## MnV3O8 [C2]
r²SCAN+U results
mean Bader basin volume (Mn): 12.9 Å³
mean Bader basin volume (V): 8.1 Å³
mean Bader basin volume (O): 19.4 Å³

## Rh2Te2IBr [Cm]
r²SCAN+rVV10 results
volume: 26.6 Å³ per atom

## Cu2SbAs [Amm2], 121Sb Mössbauer spectrum
r2SCAN results
isomer shift against InSb (Sb): -1.19 mm/s
quadrupole coupling (Sb): 11.83 mm/s
field gradient Vzz (Sb): -27.0 ×10²¹ V/m²
field gradient's asymmetry (Sb): 0.22

## monoclinic LuB₁₂H₁₂ [C2/c]
HSE06 results
sizes of the largest moments within atomic spheres (Lu): 0.18 μB

## tetragonal Ba₅Pd₂Au [I4/mcm]
r2SCAN results
colour CIELAB (L*): 79
colour CIELAB (a*): -2
colour CIELAB (b*): 16
colour CIELAB (C*): 16

## K(H3PO4)(H2PO4) [P21/c]
r2SCAN results
elastic constant (C44): 8.2 GPa
elastic constant (C55): 9.1 GPa
elastic constant (C66): 10.1 GPa
elastic constant (C15): 2.4 GPa
elastic constant (C25): 1.3 GPa
elastic constant (C35): -5.9 GPa

## orthorhombic YMnAlO₅ [Pbam]
r²SCAN+U results
mean electron effective mass: 3.10 electron masses

## monoclinic Bi₄MgO₉ [P2/c]
r2SCAN results
bulk modulus: 92 GPa

## ZrMn3Rh4 [Im-3m]
r2SCAN results
interband ε2 (0.5 eV): 38
interband ε2 (0.75 eV): 21
interband ε2 (1 eV): 28
interband ε2 (1.25 eV): 39
interband ε2 (1.5 eV): 28
interband ε2 (2 eV): 19

## YSc4Ni5 [P4/mmm]
r2SCAN results
plasma frequency: 5.02 eV
rms Fermi velocity: 5.14 ×10⁵ m/s
resistivity times mean free path: 10.5 ×10⁻¹⁶ Ω m²
lowest plasma frequency: 2.95 eV
highest plasma frequency: 5.78 eV
resistivity times mean free path along best axis: 8.09 ×10⁻¹⁶ Ω m²

## Ca2Zn2In [Immm]
r2SCAN results
permittivity at 633 nm (ε1): -15
permittivity at 633 nm (ε2): 14

## orthorhombic Nb₃W₁₃ [Amm2]
r2SCAN results
electrons per atom (filled shells, Nb 4d): 4.3
band centre from the Fermi level (filled shells, Nb 4d): -2.51 eV
electrons per atom (filled shells, W 5d): 4.9
band centre from the Fermi level (filled shells, W 5d): -2.84 eV